Computed values

[BEEF-vdW] NbSn2S2Se4 [P3m1]: theoretical energy gap = 0.00 eV
[PBE0] Ga4BPAs4 [Imm2], biaxially strained by -1% in the (100) plane: theoretical energy gap = 1.64 eV
[LDA+SOC] Si2Se3 [P-31m], in the unit cell of Si2Te3: theoretical energy gap = 0.00 eV
[HSEsol] Cu3Co4Ru [Cm]: theoretical energy gap = 0.00 eV